{"compound": "H3PO4-promoted aqueous Ge-Ge hydrolysis in germanium modeled as the Ge(GeH3)2(OH)-GeH3 cluster", "system": "reactants plus 3 explicit H2O, etchant conc. 1 M, direct non-adduct route", "method": "r2SCAN-D4/SMD//B3LYP-D4", "remark": "this method missed its lab check; ωB97M-V's barriers for Ge and SiGe are far above those from measured etch rates", "activation free energy at 25 °C (largest rise from the reactants or any earlier minimum) [kJ/mol]": 140.1, "log10 of the reaction rate per bond in 1/s from the Eyring equation at 25 °C with 1 M etchant": -11.8}
{"compound": "HF-mediated Si–N bond scission in the SiCN model cluster Si(OH)3-N(CH3)SiH3 in water", "system": "3 extra explicit H2O, [etchant] = 1 M, associative pathway", "method": "ωB97M-V/C-PCM//B3LYP-D4", "remark": "this method missed its lab check; ωB97M-V's Si-N barriers are far below those from measured etch rates", "activation free energy at 25 °C (largest rise from the reactants or any earlier minimum) [kJ/mol]": 38.1, "log10 of the reaction rate per bond in 1/s from the Eyring equation at 25 °C with 1 M etchant": 6.1}
{"compound": "the aqueous cleavage of the Si-O bond of Si(OH)3-OH by water (helped by H3PO4)", "system": "3 further explicit waters, etchant at 1 mol/L, a second alternative to the lowest path found, associative path", "method": "PBE0-D3(BJ)/SMD//B3LYP-D4", "remark": "this method missed its lab check", "activation free energy at 25 °C (largest rise from the reactants or any earlier minimum) [kJ/mol]": 75.7}
{"compound": "Si-Si bond-breaking attack of OH⁻(aq) on the Si(SiH3)F2-SiH3 cluster model of silicon", "system": "2 additional explicit water molecules, 1 M etchant, associative pathway, not the lowest path found", "method": "ωB97M-V/SMD//B3LYP-D4", "remark": "this method missed its lab check; rough, as a constrained structure stands in for a saddle", "activation free energy at 25 °C (largest rise from the reactants or any earlier minimum) [kJ/mol]": 41.0}
{"compound": "wet-etch step in which aqueous NH2O⁻ breaks the SiH-Si bond at a Si(111)-like corner of the H-capped Si10 cage", "system": "3 extra explicit H2O, [etchant] = 1 M, associative pathway", "method": "ωB97M-V/C-PCM//B3LYP-D4", "remark": "this method missed its lab check", "activation free energy at 25 °C (largest rise from the reactants or any earlier minimum) [kJ/mol]": 67.5, "log10 of the reaction rate per bond in 1/s from the Eyring equation at 25 °C with 1 M etchant": 1.0}
{"compound": "aqueous Si–N bond cleavage in Si(OH)3-NH2 (Si3N4 cluster model) by H2O with the assistance of H3PO4", "system": "3 extra explicit H2O, [etchant] = 1 M, associative pathway", "method": "LC-ωPBE-D3(BJ)/SMD//B3LYP-D4", "remark": "this method missed its lab check; another of the molecules may react from a side branch more easily; ωB97M-V's Si-N barriers are far below those from measured etch rates", "activation free energy at 25 °C (largest rise from the reactants or any earlier minimum) [kJ/mol]": 33.4, "log10 of the reaction rate per bond in 1/s from the Eyring equation at 25 °C with 1 M etchant": 6.9}
{"compound": "SiH(CH3)2-OSiH3 (cluster model of a silylated oxide or low-k film) undergoing Si-O bond cleavage in water by HF with H3O⁺", "system": "3 extra explicit H2O, [preassociated etchant] = 1 M, direct route, no adduct", "method": "r2SCAN-D4/SMD//B3LYP-D4", "remark": "this method missed its lab check", "activation free energy at 25 °C (largest rise from the reactants or any earlier minimum) [kJ/mol]": 71.5, "log10 of the pseudo-first-order Eyring rate constant per bond in s⁻¹ at 25 °C and 1 mol/L preassociated etchant": 0.3}
{"compound": "HF-mediated W–O bond scission in the WO3 model cluster WO2(OH)-OWO2OH in water", "system": "explicit solvation by 6 extra H2O, etchant conc. 1 M, alternate mechanism to the lowest found, via initial addition of the new ligand to the metal", "method": "ωB97M-V/C-PCM//B3LYP-D4", "remark": "this method missed its lab check; the vibrations don't confirm a saddle; the metal has fewer neighbors than in many solids, so may react far more easily than its film; the metal may hold too few waters; ωB97M-V's barriers on metals are below measured ones; forms with a further bridge, which can be much lower, were left out", "activation free energy at 25 °C (largest rise from the reactants or any earlier minimum) [kJ/mol]": 74.4}
{"compound": "the aqueous cleavage of the Si-N bond of Si(NH2)F2-N(SiH3)2 (a cluster model of silicon nitride) by HF with H3PO4", "system": "3 further explicit waters, etchant at 1 mol/L, its parts already together, associative path", "method": "PBE0-D3(BJ)/SMD//B3LYP-D4", "remark": "this method missed its lab check; another of the molecules may react from a side branch more easily; rough, as its top isn't a saddle; ωB97M-V's Si-N barriers are far below those from measured etch rates", "activation free energy at 25 °C (largest rise from the reactants or any earlier minimum) [kJ/mol]": 27.7, "log10 of the pseudo-first-order Eyring rate constant per bond in s⁻¹ at 25 °C and 1 mol/L preassociated etchant": 7.9}
{"compound": "aqueous cleavage of the Si-Sb bond of SiF3-SbH2 (a cluster model of antimony-doped silicon) by HF", "system": "3 extra explicit H2O, [etchant] = 1 M, associative pathway", "method": "LC-ωPBE-D3(BJ)/SMD//B3LYP-D4", "remark": "this method missed its lab check", "activation free energy at 25 °C (largest rise from the reactants or any earlier minimum) [kJ/mol]": 56.5, "log10 of the reaction rate per bond in 1/s from the Eyring equation at 25 °C with 1 M etchant": 2.9}
{"compound": "the aqueous cleavage of the Ga-O bond of GaF2(H2O)-OGa(OH)2(H2O) (a cluster model of Ga2O3) by acid hydrolysis with H3O⁺", "system": "3 further explicit waters, etchant at 1 mol/L, hydrolysis", "method": "r2SCAN-D4/SMD//B3LYP-D4", "remark": "this method missed its lab check; the metal has fewer neighbors than in many solids, so may react far more easily than its film; the metal may hold too few waters; ωB97M-V's barriers on metals are below measured ones; forms with a further bridge, which can be much lower, were left out", "activation free energy at 25 °C (largest rise from the reactants or any earlier minimum) [kJ/mol]": 44.7, "log10 of the reaction rate per bond in 1/s from the Eyring equation at 25 °C with 1 M etchant": 5.0}
{"compound": "the aqueous cleavage of the Ti-O bond of Ti(OH)3-OTi(OH)3 (a cluster model of TiO2) by HF2⁻", "system": "1 further explicit water, etchant at 1 mol/L, a path on which the metal first binds the new group", "method": "ωB97M-V/C-PCM//B3LYP-D4", "remark": "this method missed its lab check; the metal has fewer neighbors than in many solids, so may react far more easily than its film; the metal may hold too few waters; with so few waters the barrier may be far off; ωB97M-V's barriers on metals are below measured ones; forms with a further bridge, which can be much lower, were left out", "activation free energy at 25 °C (largest rise from the reactants or any earlier minimum) [kJ/mol]": 55.2, "log10 of the reaction rate per bond in 1/s from the Eyring equation at 25 °C with 1 M etchant": 3.1}
{"compound": "aqueous cleavage of the Si-B bond of Si(OH)3-BH3⁻ (a cluster model of boron-doped silicon) by F⁻", "system": "3 further explicit waters, etchant at 1 mol/L, a second alternative to the lowest path found, dissociative path", "method": "DLPNO-CCSD(T)/CBS//B3LYP-D4 plus ωB97M-V/SMD solvation", "remark": "this method missed its lab check; continuum solvation is poor at so high a charge", "activation free energy at 25 °C (largest rise from the reactants or any earlier minimum) [kJ/mol]": 157.8}
{"compound": "the aqueous cleavage of the Al-As bond of AlCl2(H2O)-AsH2 (a cluster model of AlAs) by HF", "system": "3 further explicit waters, etchant at 1 mol/L, direct path with no adduct", "method": "PBE0-D3(BJ)/SMD//B3LYP-D4", "remark": "this method missed its lab check; the metal has fewer neighbors than in many solids, so may react far more easily than its film; the metal may hold too few waters; ωB97M-V's barriers on metals are below measured ones", "activation free energy at 25 °C (largest rise from the reactants or any earlier minimum) [kJ/mol]": 58.8, "log10 of the reaction rate per bond in 1/s from the Eyring equation at 25 °C with 1 M etchant": 2.5}
{"compound": "aqueous cleavage of the Si-O bond of Si(OH)2-O in the ring Si(OH)2O(SiH2O)2 (a cluster model of strained SiO2) by two HF", "system": "with 3 extra waters treated explicitly, 1 mol L⁻¹ preassembled etchant, via an associative path other than the lowest path identified", "method": "PBE0-D3(BJ)/SMD//B3LYP-D4", "remark": "this method missed its lab check", "activation free energy at 25 °C (largest rise from the reactants or any earlier minimum) [kJ/mol]": 60.7}
{"compound": "the aqueous oxidation of the Ge-Si bond of GeH2(SiH3)-SiH3 (a cluster model of SiGe) by H2O2", "system": "2 further explicit waters, etchant at 1 mol/L, an alternative to the lowest path found, one-step oxidation", "method": "PBE0-D3(BJ)/SMD//B3LYP-D4", "remark": "this method missed its lab check; ωB97M-V's barriers for Ge and SiGe are far above those from measured etch rates", "activation free energy at 25 °C (largest rise from the reactants or any earlier minimum) [kJ/mol]": 129.1}
{"compound": "HF-mediated Si–O bond scission in the SiO2 model cluster Si(OH)3-OSi(OH)3 in water", "system": "4 extra explicit H2O, [etchant] = 1 M, associative pathway", "method": "r2SCAN-D4/SMD//B3LYP-D4", "remark": "this method missed its lab check", "activation free energy at 25 °C (largest rise from the reactants or any earlier minimum) [kJ/mol]": 46.6, "log10 of the reaction rate per bond in 1/s from the Eyring equation at 25 °C with 1 M etchant": 4.6}
{"compound": "Si–Ge bond cleavage in Si(GeH3)(OH)2-GeH3 (a cluster model of SiGe) by OH⁻ in aqueous solution", "system": "no additional explicit waters, 1 M etchant, associative pathway", "method": "LC-ωPBE-D3(BJ)/SMD//B3LYP-D4", "remark": "this method missed its lab check; with so few waters the barrier may be far off; ωB97M-V's barriers for Ge and SiGe are far above those from measured etch rates", "activation free energy at 25 °C (largest rise from the reactants or any earlier minimum) [kJ/mol]": 57.9, "log10 of the reaction rate per bond in 1/s from the Eyring equation at 25 °C with 1 M etchant": 2.6}
{"compound": "H3PO4-mediated Si–O bond scission in the SiO2 model cluster Si(OSiH3)2(OCH3)-OSiH3 in water", "system": "extra explicit H2O: 3, etchant: 1 M, path: second alternative to the lowest found, mechanism: associative", "method": "ωB97M-V/SMD//B3LYP-D4", "remark": "this method missed its lab check", "activation free energy at 25 °C (largest rise from the reactants or any earlier minimum) [kJ/mol]": 79.8}
{"compound": "SiF3–OSi(OH)2F + H2O (aqueous Si–O cleavage assisted by H3PO4, SiO2 cluster model)", "system": "3 extra explicit H2O, [etchant] = 1 M, associative pathway", "method": "ωB97M-V/SMD//B3LYP-D4", "remark": "this method missed its lab check; rough, as its top isn't a saddle", "Gibbs free energy of activation ΔG‡ at 25 °C for the greatest climb from the reactants or any previously reached minimum (whether or not on the path) [kJ/mol]": 39.0}
{"compound": "Si–O bond cleavage in Si(OH)2F-OSiH3 (SiO2 cluster model) by two HF molecules in aqueous solution", "system": "3 further explicit H2O molecules, [etchant] 1 M, preassociated, second alternative path, associative pathway", "method": "ωB97M-V/SMD//B3LYP-D4", "remark": "this method missed its lab check", "activation free energy at 25 °C (largest rise from the reactants or any earlier minimum) [kJ/mol]": 49.9}
{"compound": "the aqueous cleavage of the In-As bond of InCl2(H2O)-AsH2 (a cluster model of InAs) by HF", "system": "3 further explicit waters, etchant at 1 mol/L, an alternative to the lowest path found, a path on which the metal first binds the new group", "method": "r2SCAN-D4/SMD//B3LYP-D4", "remark": "this method missed its lab check; the vibrations don't confirm a saddle; the metal has fewer neighbors than in many solids, so may react far more easily than its film; the metal may hold too few waters; ωB97M-V's barriers on metals are below measured ones", "activation free energy at 25 °C (largest rise from the reactants or any earlier minimum) [kJ/mol]": 60.2}
{"compound": "Si-C bond breaking by aqueous F⁻/NH4⁺ etchant in the Si(OSiH3)(OH)2-CH3 cluster model of low-k carbon-doped oxide", "system": "associative reaction path, 1 M etchant as a preformed complex, 3 added explicit waters", "method": "LC-ωPBE-D3(BJ)/SMD//B3LYP-D4", "remark": "this method missed its lab check", "activation free energy at 25 °C (largest rise from the reactants or any earlier minimum) [kJ/mol]": 177.0, "log10 of the pseudo-first-order Eyring rate constant per bond in s⁻¹ at 25 °C and 1 mol/L preassociated etchant": -18.2}
{"compound": "aqueous-phase Si–N bond breaking by H3PO4 in silicon nitride modeled by the Si(OH)3-NHSi(OH)3 cluster", "system": "3 additional explicit water molecules, 1 M etchant, associative pathway, not the lowest path found", "method": "PBE0-D3(BJ)/SMD//B3LYP-D4", "remark": "this method missed its lab check; ωB97M-V's Si-N barriers are far below those from measured etch rates", "activation free energy at 25 °C (largest rise from the reactants or any earlier minimum) [kJ/mol]": 34.1}
{"compound": "the aqueous oxidation of the Cd-S bond of Cd(OH)(H2O)2-SH (a cluster model of CdS) by H2O2", "system": "3 further explicit waters, etchant at 1 mol/L, a second alternative to the lowest path found, multistep oxidation", "method": "r2SCAN-D4/SMD//B3LYP-D4", "remark": "this method missed its lab check; a structure keeps a stray imaginary mode; the metal has fewer neighbors than in many solids, so may react far more easily than its film; the metal may hold too few waters; ωB97M-V's barriers on metals are below measured ones", "activation free energy at 25 °C (largest rise from the reactants or any earlier minimum) [kJ/mol]": 66.6}
{"compound": "aqueous H2O2 oxidation, with HF participating, of the Si–Ge bond in a cluster mimicking SiGe (SiH2(OH)-GeH3)", "system": "3 extra explicit H2O, preassociated etchant at 1 mol/L, multistep oxidation", "method": "ωB97M-V/SMD//B3LYP-D4", "remark": "this method missed its lab check; ωB97M-V's barriers for Ge and SiGe are far above those from measured etch rates", "activation free energy at 25 °C (largest rise from the reactants or any earlier minimum) [kJ/mol]": 89.0, "log10 of the pseudo-first-order Eyring rate constant per bond in s⁻¹ at 25 °C and 1 mol/L preassociated etchant": -2.8}
{"compound": "aqueous oxidation of the Si-Si bond of SiF3-SiH2BH3⁻ (a cluster model of boron-doped silicon) by H2O2", "system": "3 additional explicit water molecules, 1 M etchant, stepwise oxidation", "method": "LC-ωPBE-D3(BJ)/SMD//B3LYP-D4", "remark": "this method missed its lab check", "activation free energy at 25 °C (largest rise from the reactants or any earlier minimum) [kJ/mol]": 107.5, "log10 of the reaction rate per bond in 1/s from the Eyring equation at 25 °C with 1 M etchant": -6.0}
{"compound": "SiGe oxide etching by aqueous H3PO4 plus H3O⁺ (cluster Si(OH)3-OGe(OH)3, Si-O bond broken)", "system": "3 further explicit H2O molecules, [etchant] 1 M, preassociated, second alternative path, associative pathway", "method": "ωB97M-V/SMD//B3LYP-D4", "remark": "this method missed its lab check", "activation free energy at 25 °C (largest rise from the reactants or any earlier minimum) [kJ/mol]": 64.8}
{"compound": "water-induced Si–O bond scission in aqueous Si(OH)2F-OSiH3 (a molecular model of SiO2)", "system": "1 extra explicit H2O, pure water, associative mechanism", "method": "PBE0-D3(BJ)/SMD//B3LYP-D4", "remark": "this method missed its lab check", "activation free energy at 25 °C (largest rise from the reactants or any earlier minimum) [kJ/mol]": 78.6, "log10 of the per-bond transition state theory rate in s⁻¹ at 25 °C in pure H2O": -1.0}
{"compound": "H3O⁺-assisted cleavage of the Hf–N bond in HfF3-NHHf(OH)3 (a model cluster for the oxidized hafnium nitride surface) by HF in water", "system": "microsolvated by 3 additional H2O, c(preassociated etchant) = 1 mol/L, entering ligand first adds to the metal center", "method": "ωB97M-V/C-PCM//B3LYP-D4", "remark": "this method missed its lab check; the metal has fewer neighbors than in many solids, so may react far more easily than its film; the metal may hold too few waters; ωB97M-V's barriers on metals are below measured ones; forms with a further bridge, which can be much lower, were left out", "activation free energy at 25 °C (largest rise from the reactants or any earlier minimum) [kJ/mol]": 40.1, "log10 of the pseudo-first-order Eyring rate constant per bond in s⁻¹ at 25 °C and 1 mol/L preassociated etchant": 5.8}
{"compound": "the aqueous oxidation of the Ge-Si bond of Ge(SiH3)3-SiH3 (a cluster model of SiGe) by H2O2 with NH3", "system": "3 further explicit waters, etchant at 1 mol/L, its parts already together, multistep oxidation", "method": "PBE0-D3(BJ)/SMD//B3LYP-D4", "remark": "this method missed its lab check; ωB97M-V's barriers for Ge and SiGe are far above those from measured etch rates", "activation free energy at 25 °C (largest rise from the reactants or any earlier minimum) [kJ/mol]": 67.1, "log10 of the pseudo-first-order Eyring rate constant per bond in s⁻¹ at 25 °C and 1 mol/L preassociated etchant": 1.0}
{"compound": "the aqueous cleavage of the Si-C bond of SiF3-CH2SiH3 (a cluster model of SiC or SiCO) by H3PO4", "system": "3 further explicit waters, etchant at 1 mol/L, associative path", "method": "ωB97M-V/SMD//B3LYP-D4", "remark": "this method missed its lab check", "activation free energy at 25 °C (largest rise from the reactants or any earlier minimum) [kJ/mol]": 149.5, "log10 of the reaction rate per bond in 1/s from the Eyring equation at 25 °C with 1 M etchant": -13.4, "per-bond log_10(k_TST/L mol⁻¹ s⁻¹) at 25 °C in the dilute limit": -13.4}